## gaseous InCl3(thf), name: trichloro(tetrahydrofuran)indium
binary-encounter-Bethe (BEB) theory on G0W0 levels//ωB97X-D3(BJ) results
remark: not checked against measurements
total EI cross section (100 eV): 25.3 Å²
total EI cross section (200 eV): 20.3 Å²
total EI cross section (500 eV): 12.1 Å²
total EI cross section (1000 eV): 7.36 Å²

## the reaction SiI3CH2CHCH2* → SiI2CH2CHCH2* + I* on Co/Si-terminated CoSi2(110)
harmonic transition-state theory on optB88-vdW//rev-vdW-DF2 results
remark: the same calculation in rev-vdW-DF2 missed its lab check on barriers
log10 k_fwd (s⁻¹) at 200 °C: 6.2
log10 k_fwd (s⁻¹) at 300 °C: 7.4
log10 k_fwd (s⁻¹) at 400 °C: 8.2
log10 of the reverse rate coefficient in s⁻¹ per surface site at 300 °C, for unit coverages of the reacting species: -5.8
log10 of the reaction probability per incident gas molecule at 300 °C: 0.0

## Be in P63/mmc, in tension along [2-1-10], other stresses relaxed
RPBE results
remark: not checked against measurements
critical engineering strain ε_c at peak tensile stress: 13.7 %

## MoP (molybdenum monophosphide) in P-6m2, no. 187, Fe_i center
optB86b-vdW on r2SCAN geometries results
atomic magnetic moment of iron: 0 Bohr magnetons

## AlCl2(ad) → AlCl(ad) + Cl(ad) on Al/Co-terminated CoAl(110) precovered with 5.5 × 10¹⁴ P atoms/cm², A = 0.91 nm²
rev-vdW-DF2 results
remark: this method puts whole depositions too far uphill; the program warned about an electronic state
reaction energy for separately adsorbed reactants and products: 0.82 eV

## amorphous InGaZnO4 with 6.9 OH per nm², band of the bend of OH bonded to Ga and In (the lower in wavenumber of 2 such; one mode per cell) at the reacting site after the step O-H* + Si(OEt)4 → O-Si(OEt)3* + EtOH, 1.2 nm² cell
PBEsol results
remark: not checked against measurements; one small patch, and a learned potential made the glass; the product may have lower forms; less sure, as it couples to atoms that were held
infrared intensity per cell for polarization perpendicular to the surface: 16 km/mol

## individual rhenium atom on otherwise adsorbate-free W2N(001) with a tetragonal β-Mo2N-type lattice
rev-vdW-DF2 results
remark: the adatom is metastable, as it's lower once it enters or rearranges the surface; functionals disagree on its spin; the surface is metastable, as it has a lower form
closest W separation at the energetically most favourable adsorption site: 2.52 Å
vertical distance above the outermost atom of the clean surface, at the minimum-energy site: 1.38 Å
Bader charge at the most stable site: -0.47 e
adatom local spin magnetic moment, magnitude, by Hirshfeld analysis at the energetically most favorable site: 0.00 Bohr magnetons

## the aqueous cleavage of the Si-O bond of Si(OH)3-OPO(OH)2 (a cluster model of phosphosilicate glass) by H2F3⁻, 3 further explicit waters, etchant at 1 mol/L, associative path
r2SCAN-D4/SMD//B3LYP-D4 results
remark: this method missed its lab check; the change with temperature is unreliable
log10(k_Eyring/s⁻¹) per bond at 80 °C with 1 mol/L etchant: 7.2

## F at the (20-21)[1-210] symmetric tilt grain boundary in hcp Ru, one solute atom per 0.72 nm²
PBEsol results
remark: the same calculation in r2SCAN missed its lab check
segregation energy at the preferred site with respect to the substitutional position in bulk Ru (negative = exothermic): -1.67 eV

## Q³ α-cristobalite SiO2(101) surface (4.9 SiOH nm⁻²), band of the Sn-O stretch of OH bonded to Sn (the higher in wavenumber of 2 such; one mode per cell) at the reacting site before the step Sn-O-H* + HfCl4 → Sn-O-HfCl3* + HCl (earlier: SnCl4 binds at O-H and loses Cl as HCl, then H2O replaces the grafted group's Cl with OH, releasing HCl (three times)), simulation cell of 1.6 nm²
rev-vdW-DF2 results
remark: not checked against measurements
infrared intensity per cell for polarization perpendicular to the surface: 38 km/mol

## cubic diindium trioxide, Te_O center, total magnetic moment 0 μB for q = +6 and 1 μB for q = +5, metastable configuration at q = +6
DD-r2SCAN results
remark: it has rearranged away from the named sites; a lower state was found; one charge is never the lowest (negative U); an unsure charge correction; the host also self-traps holes; such values missed their lab check
vertical emission energy for radiative capture of a hole by the defect in charge state +5: 0.07 eV

## IrSi in Pnma, Mn migration by the interstitial mechanism, axes b < a < c
r2SCAN results
q_Bader(Mn) at the transition state: 0.84 e
local magnetic moment on Mn in the transition state: 3.78 Bohr magnetons
V_rel (saddle point): 16.7 Å^3
shortest Mn–Si separation in the transition-state geometry: 2.33 Å
shortest Mn–Ir separation in the transition-state geometry: 2.44 Å

## aminated (001) surface of monoclinic HfO2 with 3.8 bridging NH2 and 3.8 bridging OH groups per nm², F atom (bonded to 2 Hf of the surface) of reacted NF3 (split into F2N (on N) and F (on Hf)), coverage = 0.95/nm2
HSE06 ΔSCF on r2SCAN+rVV10 geometries results
remark: not checked against measurements; the surface is metastable, as it has a lower form; other products may be lower
ΔBE(F 1s) vs. F bonded to N in NF3(g): -5.67 eV

## In-Ga-O in the amorphous phase (In:Ga at. ratio 2:1), O atom (neighbours In at 2.12 Å (which has 6 O), In at 2.15 Å (3 O), In at 2.19 Å (6 O); 3.67 Å from the defect) at an O vacancy (charge 0; the missing O was bonded to 4 In; nearest metals In at 1.8 Å, In at 2.1 Å, In at 2.3 Å, In at 2.7 Å and Ga at 3.7 Å)
LAK ΔSCF on r2SCAN geometries results
remark: not checked against measurements; a learned potential made the glass
XPS chemical shift ΔE_b of the O 1s level relative to its mean in the defect-free film: -0.40 eV

## AlAs (aluminium arsenide) in F-43m, no. 216, under hydrostatic tension
r2SCAN results
triaxial modulus 3B (three times the bulk modulus): 228 GPa

## reaction Cu(hfac)2* → Cu(hfac)* + hfac* on Al/Cu-terminated θ-CuAl2(101), hfac: hexafluoroacetylacetonate
r2SCAN+rVV10//rev-vdW-DF2 results
remark: the same calculation in rev-vdW-DF2 missed its lab check; a bond is so stretched that an adsorbate may be little more than its pieces; the program warned about an electronic state; it probably has a faster way to split; no saddle was found on the path; further bonds break past the saddle
ΔE_max of the proposed path vs. adsorbed reactant: 0.03 eV

## wurtzite gallium mononitride, Vac_Ga–Sn_Ga pair, 0 charge state, spin-1, near-Cs symmetry
r2SCAN on HSE06 geometries results
net unpaired spin on all gallium atoms combined: -0.03 electrons
net unpaired spin on all nitrogen atoms combined: 2.03 electrons
net unpaired spin on all tin atoms combined: 0.00 electrons

## 2H-molybdenum(IV) telluride in P63/mmc, no. 194, Pd_Mo center, μ_i = μ_i(pure element) for every species
rev-vdW-DF2 with HSE06 band edges results
remark: not checked against measurements
formation energy with the Fermi level at midgap: 1.82 eV
thermodynamically stable charge state at E_F = E_VBM + E_g/2: 0.00 e

## vacancy-compensated Gd-doped Hf0.75Zr0.25O2 (monoclinic, P21/c) with 6.25% Gd on cation sites and 1.56% vacancies on O sites, fully relaxed, single Hf23Zr7Gd2O63 SQS
HSE06 results
one third of the trace of the static dielectric tensor at fixed strain: 17.4
smallest eigenvalue of the static ε_r tensor at zero strain change: 15.1
middle eigenvalue of the static dielectric tensor at fixed strain: 17.9
ε_max^S (static, largest principal value): 19.4

## sublimation 1/2 In2(C2H6NO)2(Et)4(s) → InC6H16NO(g) (C2H6NO has SMILES NCC[O-]), molecular crystal, SG P21/c, 2 f.u./primitive cell, hypothetical packing modeled on the Al analog
PBE0-D4//rev-vdW-DF2 results
remark: the same calculation in rev-vdW-DF2 missed its lab check on differences between like compounds
static-lattice sublimation energy: 133.0 kJ/mol
latent heat of sublimation at 298 K: 128.9 kJ/mol

## elementary step BH3(ad) → BH2(ad) + H(ad) on acac-modified Mo(321) (ligand density 1.8 nm⁻²), 1.67 nm² cell, acac: acetylacetonate
rev-vdW-DF2 results
remark: this method missed its lab check on clean surfaces' barriers; the layer has a lower arrangement that the search missed; the clean surface's cell may differ in width
coverage-induced shift of the transition-state energy from its clean-surface value, both relative to the gas phase: -0.13 eV

## pristine monoclinic ZrO2(-111), etch step *OH + *OH → *O + H2O(g) (H2O forming from OH and a neighbouring OH; once the site has reacted with 2 HCl), cell area 1.33 nm²
HSE06-D3(BJ)//r2SCAN+rVV10 results
remark: not checked against measurements; a better way to the gas may need less; the initial surface may have a lower form
max_(i<j) (E_j − E_i) along the reaction path, including desorption: 2.88 eV

## amorphous indium gallium zinc oxide with an atomic ratio of In:Ga:Zn = 3:2:1, O atom (neighbours Ga at 1.83 Å (which has 4 O), In at 2.08 Å (5 O), In at 2.23 Å (6 O); 2.41 Å from the defect) at an O vacancy holding one H (charge -1; as H on metal; the missing O was bonded to 2 In and 2 Ga; nearest metals Ga at 1.7 Å, Ga at 1.9 Å, In at 2.9 Å, In at 3.4 Å and In at 3.4 Å)
HSE06 on r2SCAN geometries results
remark: such values missed their lab check; a learned potential made the glass; it may ionize in a larger cell; metals trap two of the electrons, and in HSE06 such forms are almost never as stable as charge +1; includes a lasting rearrangement of the glass
C_Q(¹⁷O): 5.83 MHz
EFG tensor asymmetry: 0.33

## 4H-SiC in P63mc, interstitial Ti, 4H polytype, charge +2, 2 unpaired electrons, no free-carrier scattering, averaged over directions
r2SCAN + T-matrix and Boltzmann transport results
remark: this method missed its lab check on dopants that give free carriers; the defect's scattering is probably a little low; leaves out scattering by the defect's spin or reorientation
lattice thermal conductivity (LTC) with 1 × 10^17 defects/cm^3 at T = 300 K: 428 W/mK
k_L (300 K, defect conc. 1e18 cm⁻³): 420 W/mK
lattice thermal conductivity κ_l (300 K, 1e19 defects/cm³): 366 W/mK
lattice thermal conductivity (LTC) with 1 × 10^20 defects/cm^3 at T = 300 K: 215 W/mK
lattice thermal conductivity at 300 K for a defect concentration of 1 × 10²¹ cm⁻³: 89.8 W/mK

## NiAl (nickel monoaluminide) in Pm-3m, no. 221, vacancy-mediated migration of Hf, from substitutional Hf on the Ni sublattice plus an Ni vacancy, the most stable pair having Hf on an Al site
r2SCAN results
remark: this method missed its lab check; an upper bound
E_a for diffusion at constant c_v: 2.34 eV

## polar Pca2₁ HfO2 containing Be on 3.12% of cation sites together with compensating O-site vacancies on 1.56% of O sites, on a (001) polar-phase template at -2% epitaxial strain, in its own energetically favored orientation, one Hf31BeO63 quasirandom configuration
r2SCAN+rVV10 results
ECN(Be): 3.0
average bond length of Be: 1.573 Å
ECN(Hf): 6.6
average bond length of Hf: 2.125 Å
ECN(O): 3.3
average bond length of O: 2.100 Å

## the aqueous equilibrium [Ag(C3H4N2)(OH)] + C3H3N2⁻ ⇌ [Ag(C3H3N2)2]⁻ + H2O, ligand, in any protonation state: imidazole
DLPNO-CCSD(T)/CBS//B3LYP-D4 plus ωB97M-V/SMD solvation with no outer waters results
remark: the same calculation in ωB97M-V/SMD missed its lab check; the method's mean absolute error on like measurements is 9.5 log units
log10 K_assoc at T = 25 °C: 9.4

## zinc-blende indium monophosphide in F-43m, no. 216, Vac_In–Se_P pair, charge -1, spin 1/2, about Cs symmetry, nucleus: In with 4 P at 2.53 to 2.60 Å, 6.39 Å from the atom with the most spin, mean of 2 alike
r2SCAN on HSE06 geometries results
remark: the isotropic part lacks core polarization; in a test radical the isotropic part was over 25% off the all-electron value
¹¹⁵In isotropic hyperfine constant: 32.1 MHz
axial hyperfine parameter b for indium-115 (with A∥ = a + 2b): 4.27 MHz

## F⁻-induced Si–Si bond scission in the silicon model cluster Si(OH)3–SiF3 in water, associative attack at 1 molar etchant, with 3 more water molecules included explicitly
ωB97M-V/SMD//B3LYP-D4 results
remark: this method missed its lab check
G_rel of the product complex (25 °C, reference: infinitely separated reactants): -94.3 kJ/mol

## AlMo3 in Pm-3n, no. 223, Au_Al center
r2SCAN results
q_Bader(Au): -1.25 e
atomic magnetic moment of gold: 0 Bohr magnetons
defect relaxation volume: 3.5 Å^3
shortest gold-molybdenum distance: 2.80 Å

## bare β-Si3N4(0001), F atom (in C4F5; bonded to C; F-C 1.36 Å) of reacted octafluorocyclobutane (split into C4F5 (on N and Si) and 3 × F (on Si)), coverage 0.67 per nm²
r2SCAN ΔSCF on r2SCAN+rVV10 geometries results
remark: not checked against measurements; the surface is metastable, as it has a lower form; other products may be lower
ΔBE(F 1s) vs. F bonded to C in C4F8(g): -2.44 eV
initial-state contribution to the F 1s core-level shift relative to F bonded to C in gas-phase C4F8: -0.68 eV
electronic relaxation part of the fluorine 1s XPS shift, referenced to F attached to C in C4F8 vapour: -1.76 eV

## adjacent Ga_B + H_ads pair in freestanding 1L h-BN
rev-vdW-DF2 results
remark: depends on the cell's size; not checked against measurements
complex binding energy (energy released on pairing) for neutral defects: 1.98 eV